Mo(acac)3(ads) → Mo(CH3C(O)CC(CH3)O)(acac)2(ads) + H(ads) on CH3-precovered Mo(110) (4.6 CH3/nm²) (1.75 nm² cell, acac: acetylacetonate) was studied in harmonic transition-state theory on optB88-vdW//rev-vdW-DF2 (remark: the same calculation in rev-vdW-DF2 missed its lab check on clean surfaces' barriers; may be too fast, as any rise to the separated fragments isn't counted), where its log10(k1/s⁻¹), forward step, T = 200 °C equals 7.5, its log10(k1/s⁻¹), forward step, T = 300 °C equals 8.5 and its log10(k1/s⁻¹), forward step, T = 400 °C equals 9.2.
the reaction Ru(hfac)2(CO)2* → Ru(hfac)(CO)2* + hfac* on Ru(0001) precovered with 3.8 NH per nm² (1.59 nm² cell, hfac: hexafluoroacetylacetonate) was studied in harmonic transition-state theory on r2SCAN+rVV10//rev-vdW-DF2 (remark: the same calculation in rev-vdW-DF2 missed its lab check on clean surfaces' barriers; DFT didn't follow the whole path; may be too fast, as any rise to the separated fragments isn't counted), where its log10(k1/s⁻¹), forward step, T = 200 °C equals 6.1, its log10(k1/s⁻¹), forward step, T = 300 °C equals 7.5 and its log10(k1/s⁻¹), forward step, T = 400 °C equals 8.5.
hydrogen loss from adsorbed CH3CH (CH3CH* → CH3C* + H*) on the Si/Ti-terminated C54-TiSi2(131) slab with bulk axes a < b < c was studied in harmonic transition-state theory on RPBE//rev-vdW-DF2, where its log10(k1/s⁻¹), forward step, T = 200 °C equals 5.3, its log10(k1/s⁻¹), forward step, T = 300 °C equals 6.7, its log10(k1/s⁻¹), forward step, T = 400 °C equals 7.7 and its base-10 logarithm of the per-site reverse rate constant in s⁻¹ at 300 °C and unit coverages equals 8.7.
the reaction ZrHCp2Cl* + H* → ZrCp2Cl* + H2* on Al-terminated D023-ZrAl3(110) was studied in harmonic transition-state theory on rev-vdW-DF2 (remark: this method missed its lab check on barriers), where its log10(kf/s⁻¹) at 200 °C, per site at unit coverages equals 1.4, its log10(kf/s⁻¹) at 300 °C, per site at unit coverages equals 3.4, its log10(kf/s⁻¹) at 400 °C, per site at unit coverages equals 4.9 and its base-10 logarithm of the per-site reverse rate constant in s⁻¹ at 300 °C and unit coverages equals 5.9.
Within harmonic transition-state theory on RPBE//rev-vdW-DF2, the reaction RhCl(CO)2* → Rh(CO)2* + Cl* on Rh(211) precovered with 3.7 Si per nm² (1.07 nm² cell) (remark: a bond is so stretched that an adsorbate may be little more than its pieces; a ligand is bound by another atom than usual; an adsorbed state may be short-lived; it may split as it lands; no saddle, as the path falls straight to the products; may be too fast, as any rise to the separated fragments isn't counted) is found to have a log10(k1/s⁻¹), forward step, T = 200 °C of 11.4, a log10(k1/s⁻¹), forward step, T = 300 °C of 11.5 and a log10(k1/s⁻¹), forward step, T = 400 °C of 11.5.
Within harmonic transition-state theory on optB88-vdW//rev-vdW-DF2, the decomposition of *HCOOH to *HCO and *OH on CH2CHCH2-modified Ir(211) (CH2CHCH2 coverage 1.8 nm⁻²) (supercell area of 1.09 nm²) (remark: the same calculation in rev-vdW-DF2 missed its lab check on clean surfaces' barriers) is found to have a log10(k1/s⁻¹), forward step, T = 200 °C of 7.7, a log10(k1/s⁻¹), forward step, T = 300 °C of 8.5, a log10(k1/s⁻¹), forward step, T = 400 °C of 9.1 and a base-10 logarithm of the per-site reverse rate constant in s⁻¹ at 300 °C and unit coverages of 1.4.
the reaction CH2CCH* → CHCCH* + H* on Hf/N-terminated HfN(100) was studied in harmonic transition-state theory on RPBE//rev-vdW-DF2, where its log10(k1/s⁻¹), forward step, T = 200 °C equals 0.0, its log10(k1/s⁻¹), forward step, T = 300 °C equals 2.2, its log10(k1/s⁻¹), forward step, T = 400 °C equals 3.8 and its base-10 logarithm of the per-site reverse rate constant in s⁻¹ at 300 °C and unit coverages equals 2.0.
Within harmonic transition-state theory on r2SCAN+rVV10//rev-vdW-DF2, the elementary step SiH3F* → SiH2F* + H* on the Si-terminated (210) surface of HfSi (cell with b < c < a) (remark: the same calculation in rev-vdW-DF2 missed its lab check on barriers) is found to have a log10(k1/s⁻¹), forward step, T = 200 °C of 10.5, a log10(k1/s⁻¹), forward step, T = 300 °C of 11.0, a log10(k1/s⁻¹), forward step, T = 400 °C of 11.4, a base-10 logarithm of the per-site reverse rate constant in s⁻¹ at 300 °C and unit coverages of 12.0 and a log10 of the reaction probability per incident gas molecule at 300 °C of 0.0.